Simulation summary

| Compound | Space group | Case | Method | Remark | Result |
|---|---|---|---|---|---|
| CaRh3B2 | No. 191 | T = 600 K | r²SCAN | metallic, and in good metals electrons carry most of the heat; by r2SCAN, their part is 78 W/(m K) at 300 K; the lattice part leaves out scattering by electrons, so may be too high | lattice thermal conductivity along the a axis 4.9 W m⁻¹ K⁻¹; phonon thermal conductivity along b 4.9 W m⁻¹ K⁻¹; c-axis phonon thermal conductivity k_ph 13 W m⁻¹ K⁻¹ |
| MgGaCrS4 | No. 74 | T = 600 K | r²SCAN | - | lattice thermal conductivity (k_L) 3.4 W m⁻¹ K⁻¹; lattice thermal conductivity without isotope scattering 3.4 W m⁻¹ K⁻¹; phonon thermal conductivity for a grain size of 100 nm 2.3 W m⁻¹ K⁻¹; thermal diffusivity α (lattice only) 1.6 mm²/s; isochoric heat capacity per unit volume 2.09 MJ/(m³ K); mode-heat-capacity-weighted average anharmonic linewidth as a percentage of frequency 3.5 |